VCuAl (P4/nmm) | PBEsol | N(E) within ~0.4 eV of EF 0.586 states/eV per atom
Hf4Co2NiPt (P-1), 2 + 2 superlattice | PBEsol | N(E) within ~0.4 eV of EF 0.715 states/eV per atom
VZnAlGa (I4̄m2), m/n superlattice, m = 1, n = 1 | HSE06 | N(E) within ~0.4 eV of EF 0.353 states/eV per atom
Fe₃Ir₄Cu (P4/mmm) | PBEsol (remark: not the ground state) | N(E) within ~0.4 eV of EF 1.147 states/eV per atom | near-EF spin polarization -9.28 % | highest spin magnetic moment among all atomic sites 2.476 μB